Within MS-PBEl, Fr2MgSeS (space group Ima2) is found to have an electron effective mass m* of 0.26 m_e. Within rVV10, a 2D sheet of ordered HfS0.5Se1.5 (space group P2_1/m) (1 ML) (remark: doubtful) is found to have an electron effective mass m* of 0.37 m_e. Within PBEsol, Fr2Zn2Te3 (space group C2/m) is found to have an electron effective mass m* of 0.34 m_e. InSbSe (space group Cm) was studied in mTASK, where its electron effective mass m* equals 0.30 m_e. Within r2SCAN+D3(BJ), ordered Al2Se1.5S1.5 (space group Cm) is found to have an electron effective mass m* of 0.54 m_e. Within rVV10, a sheet of NaSnBr3 (space group Cmc21) (1 layer) is found to have an electron effective mass m* of 0.39 m_e. Within LDA, SnSiBi2Te6 (space group P31m) (remark: doubtful: the gap is so narrow that the bands may be inverted) is found to have an electron effective mass m* of 0.08 m_e. Within r2SCAN+D3(BJ), WMo2S4Te2 (space group Cm) is found to have an electron effective mass m* of 0.63 m_e. Within TASK, lanthanum bismuth scandium oxide (LaBi2Sc3O9) (space group Cm) is found to have an electron effective mass m* of 1.23 m_e. LiNbSO (space group C2/m) was studied in r2SCAN (remark: doubtful: the cells may differ in a second way, such as a distortion that only some of them made, so their differences needn't come from the stated change), where its electron effective mass m* equals 0.88 m_e. A 2D sheet of HfZrS2Se2 (space group Pm) (2 layers thick) was studied in GLLB-SC (remark: doubtful), where its electron effective mass m* equals 0.48 m_e. Within rev-vdW-DF2, a 2D sheet of SnGeBi4Te8 (space group Cm) (1 ML) (remark: doubtful: the gap is so narrow that the bands may be inverted) is found to have an electron effective mass m* of 0.09 m_e.